Compound; Space group; Case; Method; Remark; Result
orthorhombic In3BP2As2; Amm2; -; AM05; doubtful: it includes the strain energy of another functional's geometry; heat of formation 0.1 eV per atom
orthorhombic KLaGe2O6; Imm2; -; PBEsol+U; doubtful; reciprocal of the direction-averaged inverse hole effective mass 1.204 m_0
orthorhombic MoV3C4; Pmm2; -; DFT-PBEsol; -; heat of formation 0.2 eV per atom
SrW2Si2C; P4/mmm; -; DFT-PBEsol; -; average volume per atom 16 Å^3/atom
BaAl2SiSe6; P1; -1.2% biaxial strain in the (010) plane; evGW0@PBEsol; -; calculated minimum direct band gap 3.649 eV
trigonal RbLiZrF6; P312; -; PET-MAD-S 1.6 (machine-learned potential); -; "C44 14.51 GPa; Poisson's ratio (Voigt–Reuss–Hill average) 0.302; polycrystalline longitudinal elastic wave velocity v_l 3.770 km/s; speed of sound (shear waves, polycrystal) 2.009 km/s; θ_D from the mean sound velocity 259.4 K"
cubic Ba2AuP; Fm-3m; -; DFT-PBEsol; doubtful; total (electronic + ionic) dielectric constant 38
CoNiIr4; P4/mmm; -; DFT-PBEsol; without LO-TO splitting; maximum zone-center phonon frequency (no LO-TO splitting) 261 cm-1
orthorhombic Al5P3Sb2; Imm2; -; hybrid DFT (HSE06); -; calculated minimum direct band gap 0.927 eV
trigonal HfPt2Se3Te3; P3m1; -; HSE06+D3(BJ); -; average volume per atom 22 Å^3/atom
MgInZr8Cu2; I4/mmm; -; PET-OMat-S (machine-learned potential); -; "speed of sound (shear waves, polycrystal) 2.322 km/s; θ_D from the mean sound velocity 279.7 K"
rhombohedral CdScAsS; R3m; -; mBJ; -; reciprocal of the direction-averaged inverse hole effective mass 1.982 m_0
monoclinic SrPb5Te6; C2/m; at 4.5 gigapascals; RS-DDH; -; calculated minimum direct band gap 1.219 eV
monoclinic In2Ga2AsP2Sb; P2; at 1 gigapascals; HSEsol; -; calculated minimum direct band gap 0.567 eV
tetragonal CaMgS2; P4/mmm; -; r²SCAN+D4; -; CBM effective mass 0.35 m_0
tetragonal B4NAs2Bi; I-4; -; DFT (r2SCAN); -; average volume per atom 13 Å^3/atom
tetragonal CoPt3Ni4; P4/mmm; -; DFT-PBEsol; -; "a-axis length 2.651 Å; lattice parameter c 14.00 Å; ρ_calc 14.84 g cm⁻³; average nearest-neighbor distance ⟨d_NN⟩ 2.539 Å"
orthorhombic Nb2CN; Amm2; -; PET-OMat-S (machine-learned potential); -; heat of formation -0.6 eV per atom
KLaTl2I6; R3; -; WC; -; calculated minimum direct band gap 2.811 eV
trigonal AuAgCl6; P312; applied [0001]–[1-100] shear of +1.12%; hybrid DFT (HSE06); -; calculated energy gap 0.8 eV
rhombohedral InGaAl2N4; R-3m; +2% equibiaxial strain in (0001); DFT (r2SCAN); -; calculated energy gap 2.4 eV
tetragonal Mg2Hg3O5; I4/mmm; -; DFT (LDA); doubtful: it includes the strain energy of another functional's geometry; heat of formation -1.5 eV per atom
orthorhombic MnS; Cmc2_1; -; DFT (r2SCAN); -; calculated energy gap 2.4 eV
AgGaI4; I-4; at 3 GPa; r²SCAN+D3(BJ)-ATM; -; average volume per atom 33 Å^3/atom